Simulation summary

| compound | symmetry | case | functional | remark | result |
|---|---|---|---|---|---|
| SrCa2YSe4 | P2/m, monoclinic | Sr_i× center, 32-atom cell, from the pure elements | r²SCAN | - | formation energy 4.42 eV |
| MnRh5Cu2 | I4/mmm | - | r²SCAN | doubtful | formation energy -0.06 eV/atom |